Hf2PbC (P63/mmc), +0.75% biaxial strain in the (0001) plane by N12 -> calculated band gap 0.0 eV
NiCrF₆ (R3̄, no. 148), in the NiMoF₆ lattice by HSE06 hybrid DFT -> calculated band gap 2.8 eV
Rb₂K₃NaO₂Te (Pmm2, no. 25) by HSE06 hybrid DFT -> calculated band gap 1.7 eV
SrRuP (P4/nmm, no. 129), biaxial ε_∥ = -1.6%, (001) plane by LDA+SOC -> calculated band gap 0.0 eV
Pt₃Se₄Te₂ (P3m1, no. 156) by MN15-L -> calculated band gap 0.0 eV
HgZnTe₂ (I4̄2d, no. 122), pressure: 4.5 GPa by HISS -> calculated band gap 1.7 eV
CaTi2Se5 (C2) by HSE06 hybrid DFT (remark: doubtful) -> calculated band gap 0.5 eV
BaAg₂GaSn (Imm2, no. 44) by HSE06 hybrid DFT -> calculated band gap 0.0 eV